First-principles data

At the r2SCAN level, an O dangling bond (backbond to one Si) near the SiO2-on-Si(111) interface (4.2 Å into the amorphous SiO2 from interface 1) (remark: one site in one model; one charge is only metastable; the defect moves or rebonds away from this site; a nearby site is lower; a lower state of another sort isn't counted; its rebonding leaves an atom further out short of a bond; the same calculation in HSE06 missed its lab check) shows a trap energy E_T − E_V for the 0/-1 transition, referenced to the Si valence band of 2.08 eV.
According to HSE06, interstitial H in the Si3N4/Si(111) interface region (2.4 Å into the Si from interface 1, bonded to 1 Si at charge +1, bonded to 1 Si at charge -1) (remark: one site in one model; a metastable level; this method missed its lab check) has a trap energy E_T − E_V for the 0/-1 transition, referenced to the Si valence band of 0.92 eV, a distance of the (0/-1) trap level below E_C of Si of 0.21 eV, a (0/-1) charge transition level above the a-Si3N4 VBM of 2.39 eV and an energy from the 0/-1 transition level up to the amorphous Si3N4 CBM of 2.05 eV.
According to HSE06, an N dangling bond (backed by two Si) with Se in place of the N near the interface of Si2N2O on Si(001) (0.4 Å into the amorphous Si2N2O from interface 1) (remark: one site in one model; one charge is only metastable; this method missed its lab check) has a trap energy E_T − E_V for the +1/0 transition, referenced to the Si valence band of -0.20 eV.
According to TASK, interstitial H in the HfO2/Si(001) interface region (0.8 Å into the amorphous HfO2 from interface 2, the lower (001) face of Si against HfO2, bonded to 1 O at charge +1, bonded to 2 Hf at charge -1) (remark: one site in one model; its depth differs with its charge; the same calculation in HSE06 missed its lab check) has a trap energy E_T − E_V for the +1/-1 transition, referenced to the Si valence band of 0.75 eV.
According to HISS, interstitial H near the interface of HfSiO4 on Si(001) (0.1 Å into the amorphous HfSiO4 from interface 2, the lower (001) face of Si against HfSiO4, bonded to 2 Si at charge +1, bonded to 1 Si at charge -1) (remark: one site in one model; a metastable level in HSE06; the same calculation in HSE06 missed its lab check) has a trap energy E_T − E_V for the +1/0 transition, referenced to the Si valence band of 0.93 eV and a trap energy E_T − E_V for the 0/-1 transition, referenced to the Si valence band of 1.06 eV.
At the r2SCAN level, a Si dangling bond (backed by two N and one O) with added S near the interface of Si4O5N2 on Si(001) (4.1 Å into the amorphous Si4O5N2 from interface 1) (remark: one site in one model; one charge is only metastable; a lower structure may be missing; the passivant also bonds to other atoms; its rebonding leaves an atom further out short of a bond; the same calculation in HSE06 missed its lab check) shows a trap energy E_T − E_V for the +1/-1 transition, referenced to the Si valence band of -0.01 eV.
At the r2SCAN level, O_i near the interfaces of Hf0.5Zr0.5O2 with a SiO2 interlayer on Si(001) (1.5 Å into the amorphous SiO2 from interface 2, the first interface of SiO2 with Hf0.5Zr0.5O2, bonded to 1 O + 1 Si at charge 0, bonded to 2 Si at charge -2) (remark: one site in one model; one charge is only metastable; not converged with the cell's size; the same calculation in HSE06 missed its lab check) shows a trap energy E_T − E_V for the 0/-2 transition, referenced to the Si valence band of -1.03 eV.
According to TASK, H_i near the interfaces of ZrO2 with a SiO2 interlayer on Si(001) (0.4 Å into the amorphous ZrO2 from interface 2, the first interface of SiO2 with ZrO2, bonded to 1 O at charge +1, bonded to 2 Zr at charge -1) (remark: one site in one model; one charge is only metastable; includes a wider rearrangement of the stack; the H stays a proton, with its electrons on the stack's own atoms; the same calculation in HSE06 missed its lab check) has a trap energy E_T − E_V for the +1/0 transition, referenced to the Si valence band of 1.24 eV.
At the r2SCAN level, interstitial H in the Al2O3/Si(001) interface region (1.0 Å into the amorphous Al2O3 from interface 2, the lower (001) face of Si against Al2O3, bonded to 1 O at charge +1, bonded to 1 Si at charge -1) (remark: one site in one model; the glass itself may hold the carrier; its depth differs with its charge; the same calculation in HSE06 missed its lab check) shows a trap energy E_T − E_V for the +1/-1 transition, referenced to the Si valence band of 0.63 eV.